HISS gives Zn_i near the amorphous SiO2/amorphous InGaZnO4 interface, model 2 (within amorphous SiO2, 0.7 Å off interface 1, attached to 4 O in charge state q = +2, to 4 O in charge state q = 0) (remark: one site in one model; one charge is only metastable; includes a wider rearrangement of the stack; the same calculation in HSE06 missed its lab check) a defect level (+2/+1) above EV of a-InGaZnO4 of 3.90 eV.

TASK predicts that N_O near the a-Al2O3/a-InGaZnO4 interface (a-InGaZnO4 side, 0.6 Å from interface 2, local coordination 1 Al + 1 Ga + 1 In) (remark: one site in one model; the glass itself may hold the carrier; includes a wider rearrangement of the stack; not converged with the cell's size; an unsure charge correction; its depth differs with its charge; the same calculation in HSE06 missed its lab check) has a defect level (+5/+1) above EV of a-InGaZnO4 of 0.80 eV.

TASK predicts that substitutional C on an O site with added H near the amorphous HfO2/amorphous InGaZnO4 interface (0.9 Å into the a-InGaZnO4 from interface 1) (remark: one site in one model; one charge is only metastable; includes a wider rearrangement of the stack; an unsure charge correction; the same calculation in HSE06 missed its lab check) has a defect level (+3/+2) above EV of a-InGaZnO4 of 4.22 eV.